Calculated properties

formula	symmetry	theory	cell volume per atom [Å3/atom]
NiCuAl	I4mm	MACE-MPA-0 (machine-learned potential)	12.1